Compound	Symmetry	Method	Result
Sc<sub>2</sub>TiMnAu<sub>8</sub>	I4/mmm	r2SCAN	density 13.91 g/cm³; mean distance to the nearest neighbour 2.815 Å; lattice constant a 4.942 Å; lattice constant c 17.29 Å; mean distance from the Ti site to its 10 nearest neighbours 2.833 Å
MoSi2-type Au<sub>2</sub>Al	I4/mmm	PBEsol	lowest optical phonon at the zone centre (negative if imaginary) 92.08 cm⁻¹